Computed values

Calculations on the neutral point defect v_{Ca} in tetragonal Ca2Zn3Ga4Al [P-4m2] (40-atom cell, from the pure elements) with PET-MAD-S 1.6 (machine-learned potential) yield an energy of formation of 3.1 eV.
Calculations on the neutral point defect v_{Pt} (4-fold site) in tetragonal GdPt2Ge2 [P4/nmm] (30-atom cell, from the pure elements) with TM (remark: doubtful: it includes the strain energy of another functional's geometry) yield an energy of formation of 1.5 eV.
Calculations on the neutral point defect v_{Te} (site 2 of 2) in rhombohedral Y8SiBi3Te4 [R-3m] (32-atom cell, from the pure elements) with AM05 (remark: doubtful: it includes the strain energy of another functional's geometry) yield an energy of formation of 3.8 eV.
Calculations on the neutral point defect v_{Ti} (site 3 of 4) in orthorhombic Ti6NbBi [Amm2] (32-atom cell, from the pure elements) with DFT (PBEsol) yield an energy of formation of 1.7 eV.
Calculations on the neutral point defect O_{i} in trigonal Zn6S3Se2Te [P3m1] (36-atom cell, from the pure elements) with DFT (PBEsol) yield an energy of formation of -0.2 eV.
Calculations on a neutral Pd vacancy (site 1 of 4) in Pd9CuIn2 [P4/mmm] (24-atom cell, from the pure elements) with PET-MAD-S 1.6 (machine-learned potential) yield an energy of formation of 1.4 eV.
With r2SCAN meta-GGA, we obtain for the neutral point defect Be_{Cu} in tetragonal BeCu2Cl4 [I-42m] (35-atom cell, from the pure elements) an energy of formation of 1.3 eV.
Calculations on a neutral Cd-on-Mg antisite (site 2 of 2) in Mg2CdZn3S6 [Cm] (24-atom cell, from the pure elements) with r2SCAN meta-GGA yield an energy of formation of 1.8 eV.
Calculations on the neutral point defect Va_{P} in cubic V3P [Pm-3n] (32-atom cell, V-rich) with DFT-LDA (remark: doubtful: it includes the strain energy of another functional's geometry) yield an energy of formation of 3.6 eV.
Calculations on the neutral point defect Ag_{i} in triclinic CaAu10Ag2 [P-1] (26-atom cell, from the pure elements) with HSE06 hybrid DFT (remark: doubtful: it includes the strain energy of another functional's geometry) yield an energy of formation of 0.7 eV.
Calculations on the neutral point defect Ge_{Pd} in cubic PdGeTe [P213] (24-atom cell, from the pure elements) with OFR2 (remark: doubtful: it includes the strain energy of another functional's geometry) yield an energy of formation of 1.3 eV.
Calculations on the neutral point defect v_{Cs} (site 3 of 3) in tetragonal Cs3RbS2 [P-4m2] (24-atom cell, from the pure elements) with DFT (PBEsol) yield an energy of formation of 2.6 eV.
Calculations on the neutral point defect v_{In} (next to 1 P and 3 Sb) in triclinic In2Al4PSb5 [P1] (24-atom cell, from the pure elements) with MS1 (remark: doubtful: it includes the strain energy of another functional's geometry) yield an energy of formation of 2.7 eV.
With MACE-MPA-0 (machine-learned potential), we obtain for the neutral point defect v_{S} (site 2 of 3) in monoclinic FeTa2S6 [C2/m] (27-atom cell, from the pure elements) (remark: doubtful: it includes the strain energy of another functional's geometry) an energy of formation of 1.8 eV.
Calculations on the neutral point defect v_{O} in cubic Sr2TiTaO6 [Fm-3m] (30-atom cell, from the pure elements) with HSE06 hybrid DFT (remark: doubtful: it includes the strain energy of another functional's geometry) yield an energy of formation of 6.6 eV.
With HSE06 hybrid DFT, we obtain for the neutral point defect Ag_{In} in cubic Ni4AgIn [F-43m] (24-atom cell, from the pure elements) (remark: doubtful: it includes the strain energy of another functional's geometry) an energy of formation of -0.8 eV.
Calculations on the neutral point defect v_{I} (3-fold site) in tetragonal rubidium hexaiodotellurate (36-atom cell, from the pure elements) with DFT-LDA (remark: doubtful: it includes the strain energy of another functional's geometry) yield an energy of formation of 1.7 eV.
With r2SCAN+D3(BJ), we obtain for a neutral Ca vacancy (site 1 of 2) in CaF2 [P-62m] (27-atom cell, F-rich) an energy of formation of 2.5 eV.
With r2SCAN+SOC, we obtain for the neutral point defect Bi_{i} in tetragonal PtPd9Bi2 [P4/mmm] (24-atom cell, from the pure elements) (remark: doubtful: it includes the strain energy of another functional's geometry) an energy of formation of 3.2 eV.
Calculations on the neutral point defect v_{Pt} in hexagonal LaPt2Al3 [P6/mmm] (36-atom cell, from the pure elements) with MACE-MPA-0 (machine-learned potential) yield an energy of formation of 2.3 eV.
With r2SCAN+rVV10, we obtain for a neutral Hf interstitial in HfZrSe3Te [Pm] (24-atom cell, from the pure elements) (remark: doubtful: it includes the strain energy of another functional's geometry) an energy of formation of -0.9 eV.
With PET-OMat-S (machine-learned potential), we obtain for the neutral point defect Pt_{Hf} in tetragonal HfPt5Al [P4/mmm] (28-atom cell, from the pure elements) an energy of formation of 4.8 eV.
Calculations on the neutral point defect N_{i} in hexagonal Sc2S [P63mc] (24-atom cell, Sc-rich) with rev-vdW-DF2 (remark: doubtful: it includes the strain energy of another functional's geometry) yield an energy of formation of -4.1 eV.
With HSE06 hybrid DFT, we obtain for the neutral point defect v_{Au} in trigonal InAuCuBi [P3m1] (36-atom cell, from the pure elements) (remark: doubtful: it includes the strain energy of another functional's geometry) an energy of formation of 0.9 eV.